Computed values

At the HSE06 ΔSCF on r2SCAN geometries level, an In atom (neighbours O at 2.10, 2.10, 2.11, 2.14 and 2.23 Å; nearest metal In at 3.09 Å) in amorphous In-Zn mixed oxide with a molar In-to-Zn ratio of 2:1 (pristine structure from quench run 2) (remark: not checked against measurements; a learned potential made the glass) shows an In 3d core-level binding energy shift relative to the In average in the defect-free film of -0.12 eV. According to PBEsol ΔSCF on r2SCAN geometries, $\mathrm{H_{i}}$-$\mathrm{Zn_{In}}$ in cubic indium sesquioxide (charge 0, on the In site with 6 O at 2.13 to 2.23 Å, atom: In with 6 O at 2.12 to 2.50 Å, 3.4 Å from the defect) (remark: such values missed their lab check, which had only other elements) has an In 3d XPS chemical shift vs. the equivalent site in the defect-free crystal of 0.22 eV and an In 3d XPS chemical shift vs. the mean of all indium sites in the defect-free crystal of 0.23 eV. According to r2SCAN ΔSCF, a metal with a share of the trapped electrons at an O vacancy (charge 0) in a-InGaZnO$_{4}$ (low density, 5.53 g/cc) (remark: not checked against measurements; a learned potential made the glass; some sites may ionize in a larger cell; some sites include a lasting rearrangement of the glass) has an In 3d core-level binding energy shift relative to the In average in the defect-free film (maximum over 25 sites where the atom is In) of 0.56 eV, a 1-standard-deviation spread of the In 3d XPS chemical shift over the 25 sites at which that atom is indium of 0.34 eV, a mean In 3d binding energy of the 3 sites bound to 3 O minus that of all In atoms in the defect-free film of 0.14 eV and a mean In 3d binding energy of the 20 sites bound to 4 O minus that of all In atoms in the defect-free film of -0.37 eV. According to HSE06 ΔSCF on r2SCAN geometries, an In atom (with a share of the trapped electrons; neighbours O at 2.08, 2.14 and 2.23 Å; nearest metal In at 2.83 Å; 1.76 Å from the defect) at an O vacancy (charge 0; the missing O was bonded to 3 In; nearest metals In at 1.8 Å, In at 1.9 Å, In at 2.7 Å, Zn at 3.0 Å and Zn at 3.3 Å) in amorphous In-Zn mixed oxide with a molar In-to-Zn ratio of 1:1 (remark: not checked against measurements; a learned potential made the glass) has an In 3d core-level binding energy shift relative to the In average in the defect-free film of 0.07 eV. At the PBEsol ΔSCF on HSE06 geometries level, an In atom (bonded to 4 As at 2.62 Å; 8.1 Å into the In0.5Ga0.5As from the interface) in a stack of epitaxial In$_{0.5}$Al$_{0.5}$As constrained to the in-plane lattice of its In$_{0.5}$Ga$_{0.5}$As(001) substrate (remark: atoms' shifts narrowly missed their lab check; one small model of the interface; the alloy is an ordered stand-in) shows an In 3d chemical shift from the average binding energy in the bulk-like region of the In$_{0.5}$Ga$_{0.5}$As of 0.00 eV, an In 3d core-level shift in the initial-state approximation, referenced to the mean line inside the In$_{0.5}$Ga$_{0.5}$As of 0.00 eV and an electronic relaxation contribution to the In 3d BE shift from the average over interior indium atoms of the In$_{0.5}$Ga$_{0.5}$As of 0.00 eV. According to r2SCAN ΔSCF, an In atom (with a share of the trapped electrons; neighbours O at 2.13, 2.14, 2.17 and 2.52 Å; nearest metal Ga at 2.73 Å; 2.66 Å from the defect) at interstitial H (charge -1; as a hydroxyl; nearest metals Ga at 2.4 Å, Zn at 2.6 Å, In at 2.7 Å, In at 2.7 Å and Zn at 3.0 Å) in a-In–Ga–Zn–O with cation ratio In:Ga:Zn = 1:3:6 (remark: not checked against measurements; a learned potential made the glass; metals trap two of the electrons, and in HSE06 such forms are almost never as stable as charge +1; without the cell's charged background, about 0.2 eV higher per unit of positive charge) has an In 3d core-level binding energy shift relative to the In average in the defect-free film of -0.31 eV. According to LAK ΔSCF on r2SCAN geometries, an In atom (neighbours O at 2.06, 2.12, 2.16 and 2.18 Å; H at 1.87 Å; nearest metal Zn at 3.08 Å; 1.87 Å from the defect) at an O vacancy holding one H (charge +1; as H on metal; the missing O was bonded to 3 In; nearest metals In at 2.1 Å, In at 2.2 Å, In at 2.6 Å, Zn at 3.3 Å and Zn at 3.5 Å) in a-In–Ga–Zn–O with cation ratio In:Ga:Zn = 3:1:2 (remark: not checked against measurements; a learned potential made the glass; without the cell's charged background, about 0.2 eV higher per unit of positive charge) has an In 3d core-level binding energy shift relative to the In average in the defect-free film of -0.11 eV. At the PBEsol ΔSCF on r2SCAN geometries level, $\mathrm{Mg_{In}}$ in zinc-blende indium(III) phosphide (charge -1, atom: In with 4 P at 2.53 to 2.57 Å, 4.1 Å from the defect) (remark: such values missed their lab check, which had only other elements; one k-point can split like atoms by about 0.3 eV) shows a change in indium 3d binding energy from its perfect-crystal value of -0.26 eV.